First-principles data

## GdIn17As6TeSe35 in P1, no. 1
DFT-HSE06 results
theoretical band gap: 1.45 eV